ZrNbN2 in P-6m2, #187 was studied in DFT (PBE), where its lattice constant a equals 3.070 Å, its lattice constant c equals 5.571 Å, its density equals 7.746 g/cm³, its mean distance to the nearest neighbour equals 2.237 Å, its shortest distance from Zr to its first shell of neighbours equals 2.291 Å and its longest distance from Zr to its first shell of neighbours equals 2.291 Å.